Within r2SCAN, Pd transport along the (10-11)/[1-210] symmetric tilt grain boundary in hexagonal close-packed Ru (remark: this method missed its lab check) is found to have a Pd_Ru–V_Ru pair migration barrier along [1-210] of 2.06 eV and a Pd_Ru–V_Ru pair migration barrier along [10-1-2] of 2.67 eV.